Simulation summary

Formula, Case, Method, Remark, Result
decomposition of adsorbed CH₂CO to adsorbed CH₂ and adsorbed CO on the Rh(100) surface, -, optB88-vdW//rev-vdW-DF2, the same calculation in rev-vdW-DF2 missed its lab check, activation barrier from the adsorbed reactant 0.67 eV; energy of the transition state relative to the gas-phase reactant -1.53 eV
dissociation of adsorbed CH₃CH₂I into adsorbed C₂H₅ and I on CH₂CHCHCH₂-precovered Mo(110) (1.8 CH₂CHCHCH₂ per nm²), A = 1.12 nm², r2SCAN+rVV10//rev-vdW-DF2, the same calculation in rev-vdW-DF2 missed its lab check on clean surfaces' barriers; the layer has a lower arrangement that the search missed; the saddle is mainly another motion than the bond's breaking; further bonds break past the saddle, "activation barrier from the adsorbed reactant 0.17 eV; reverse activation barrier from the separately adsorbed products 2.54 eV; energy of the transition state less that on the clean surface, both relative to the gas 0.12 eV"